Simulation summary

## Co2Ni2SiGe3 in P1, 2/2 SL
DFT-PBEsol results
formation enthalpy: -0.41 eV atom⁻¹

## Ba2NbTiO6 in P4/mmm
SevenNet-0 (machine-learned potential) results
formation enthalpy: -2.97 eV atom⁻¹